Simulation summary

Task: estimate the PBEsol on r²SCAN+rVV10 geometries result for a Pca2_1 HfO2 (111) slab in vacuum (5 cation layers) (c as the polar axis, 2 surface oxygen exchanged one-for-one for NH on each side per 45 Å² cell) (remark: not checked against measurements).
Answer: bulk energy difference ΔE, parent phase minus monoclinic (P21/c) phase 60.0 meV per cation